HF-adsorbed α-quartz SiO₂(0001) (1.4 molecules/nm², initially bare with Si–O–Si termination), 1.44 nm² supercell by RPBE//r2SCAN+rVV10 (remark: a rebuilt layer, which a real surface needn't reach) => shift of the vacuum level from the unmodified surface (against the potential deep in the slab) -0.03 eV
AlN(10-10), with one F on each top Al and one H on each top N, after adsorbing 8.6 HF per nm², 0.93 nm² supercell by rev-vdW-DF2//r2SCAN+rVV10 (remark: a rebuilt layer, which a real surface needn't reach) => shift of the vacuum level from the unmodified surface (against the potential deep in the slab) -1.08 eV
fluorine-modified α-MoO₃(010) (5.4 O/nm² of the bare surface replaced, each by 2 F), 1.29 nm² supercell by rev-vdW-DF2//r2SCAN+rVV10 (remark: a rebuilt layer, which a real surface needn't reach; the slab may be too thin) => shift of the vacuum level from the unmodified surface (against the potential deep in the slab) 0.04 eV
hydroxyl-terminated MgO(111) slab (13.1 bridging OH/nm²) that has adsorbed 6.6 HF/nm², 0.92 nm² supercell by r2SCAN+rVV10 (remark: a rebuilt layer, which a real surface needn't reach) => shift of the vacuum level from the unmodified surface (against the potential deep in the slab) 2.10 eV
OH-terminated a-InGaZnO₄ (rearranged) after substitution of F for 5.2 OH per nm², 1.16 nm² supercell by r2SCAN+rVV10 (remark: one patch of a glass that a learned potential made) => shift of the vacuum level from the unmodified surface (against the potential deep in the slab) 1.41 eV
hydroxylated anatase-phase TiO₂(001), 4.7 terminal OH per nm², after adsorbing 6.2 HCl per nm², 1.28 nm² supercell by rev-vdW-DF2//r2SCAN+rVV10 => shift of the vacuum level from the unmodified surface (against the potential deep in the slab) 0.19 eV
originally adsorbate-free β-Si₃N₄(101̄0) with 4.5 × 10¹⁴ N atoms/cm² each replaced by 3 Cl, 1.32 nm² supercell by rev-vdW-DF2//r2SCAN+rVV10 (remark: a rebuilt layer, which a real surface needn't reach) => shift of the vacuum level from the unmodified surface (against the potential deep in the slab) 0.07 eV
HF/a-HfO₂ at 1.7 HF adsorbed per nm², with 6.7 OH per nm² before adsorption, 1.20 nm² supercell by rev-vdW-DF2//r2SCAN+rVV10 (remark: a rebuilt layer, which a real surface needn't reach; one patch of a glass that a learned potential made) => shift of the vacuum level from the unmodified surface (against the potential deep in the slab) 0.32 eV
initially bare α-Al2O3(0001), after adsorbing 5.1 HBr per nm², 1.37 nm² cell by r2SCAN+rVV10 => shift of the vacuum level from the unmodified surface (against the potential deep in the slab) 2.33 eV
rearranged form of bare β-Ga2O3(010), after replacing 2.9 O per nm² by S, 1.37 nm² supercell by HSE06//r2SCAN+rVV10 => shift of the vacuum level from the unmodified surface (against the potential deep in the slab) 0.20 eV
Si(110):H (one H per top Si atom) after 7.2 nm⁻² of the H is displaced by Cl, 1.25 nm² supercell by HSE06//r2SCAN+rVV10 (remark: r2SCAN+rVV10 missed its lab check on level shifts) => shift of the vacuum level from the unmodified surface (against the potential deep in the slab) 1.15 eV
initially bare NiO(100), after replacing 0.7 O per nm² by 2 Cl each, 1.38 nm² cell by HSE06//r2SCAN+rVV10 => shift of the vacuum level from the unmodified surface (against the potential deep in the slab) 0.85 eV
Br adsorbed on clean Ge(100)-p(2×2) with tilted dimers, 9.4 atoms/nm², 1.28 nm² supercell by RPBE//r2SCAN+rVV10 (remark: a rebuilt layer, which a real surface needn't reach; r2SCAN+rVV10 missed its lab check on level shifts) => shift of the vacuum level from the unmodified surface (against the potential deep in the slab) 1.21 eV
fluorinated monoclinic ZrO₂(1̄11) (restructured, F-bearing) after a surface uptake of 3.0 HF nm⁻², 1.33 nm² supercell by r2SCAN+rVV10 (remark: a rebuilt layer, which a real surface needn't reach) => shift of the vacuum level from the unmodified surface (against the potential deep in the slab) -0.07 eV
initially bare wurtzite ZnO(101̄0) after substitution of 1.5 O/nm² by S, 1.34 nm² supercell by RPBE//r2SCAN+rVV10 => shift of the vacuum level from the unmodified surface (against the potential deep in the slab) 0.24 eV
reconstructed hydroxylated (0001) surface of hexagonal La₂O₃, carrying OH groups, following adsorption of 0.8 HCl per nm², 1.20 nm² supercell by RPBE//r2SCAN+rVV10 => shift of the vacuum level from the unmodified surface (against the potential deep in the slab) 0.96 eV
HF-covered InP(110) (6.1 HF/nm², initially bare), 1.47 nm² supercell by HSE06//r2SCAN+rVV10 (remark: r2SCAN+rVV10 missed its lab check on level shifts) => shift of the vacuum level from the unmodified surface (against the potential deep in the slab) 0.51 eV
diamond (100) surface, initially bare with (2×1) symmetric dimers, with 11.9 × 10¹⁴ F atoms/cm² adsorbed, 1.01 nm² supercell by r2SCAN+rVV10 (remark: r2SCAN+rVV10's magnetism here may be an artefact; this method missed its lab check on level shifts) => shift of the vacuum level from the unmodified surface (against the potential deep in the slab) 1.29 eV
GaN(0001) after 7.6 HCl per nm² adsorb on a surface having three Ga–OH and one Ga–H₂O per four top-layer Ga atoms, 1.05 nm² supercell by RPBE//r2SCAN+rVV10 (remark: a rebuilt layer, which a real surface needn't reach; the polar slab has an unscreened field; the starting surface has a lower form) => shift of the vacuum level from the unmodified surface (against the potential deep in the slab) 1.36 eV
2×1-reconstructed Si₀.₅Ge₀.₅(100) surface, one H on each dimer atom, after it has adsorbed 1.6 HCl per nm², 1.23 nm² supercell by r2SCAN+rVV10 (remark: a rebuilt layer, which a real surface needn't reach; one random arrangement of the alloy; this method missed its lab check on level shifts) => shift of the vacuum level from the unmodified surface (against the potential deep in the slab) 0.36 eV
hydroxylated bixbyite In₂O₃(111) surface bearing 3.4 bridging OH/nm², after 3.4 OH/nm² were substituted by Cl, 1.78 nm² supercell by HSE06//r2SCAN+rVV10 => shift of the vacuum level from the unmodified surface (against the potential deep in the slab) 1.77 eV
single-layer MoS₂ with 5.7 adsorbed O atoms per nm², 1.40 nm² supercell by r2SCAN+rVV10 (remark: a rebuilt layer, which a real surface needn't reach) => shift of the vacuum level from the unmodified surface (against the potential deep in the slab) 1.75 eV
4H-SiC(0001), with one H on each top Si atom, after adsorbing 24.4 O per nm², 0.98 nm² supercell by rev-vdW-DF2//r2SCAN+rVV10 (remark: a rebuilt layer, which a real surface needn't reach; on the hexagonally stacked one of this polytype's two terraces; r2SCAN+rVV10 missed its lab check on level shifts) => shift of the vacuum level from the unmodified surface (against the potential deep in the slab) -0.43 eV